Computed values

| crystal | symmetry | functional | remark | highest optical phonon frequency at Γ [cm⁻¹] |
|---|---|---|---|---|
| aluminum orthoarsenate | P2/c, #13 | hybrid DFT (HSE06) | without LO-TO splitting | 860 |
| ZrTi2S2Se4 | P3m1 | rVV10 | without LO-TO splitting | 327 |
| TiMo3Ru4 | P-6m2, #187 | hybrid DFT (HSE06) | without LO-TO splitting | 248 |
| MgCu2SiS4 | I-42m | DFT (PBEsol) | without LO-TO splitting | 499 |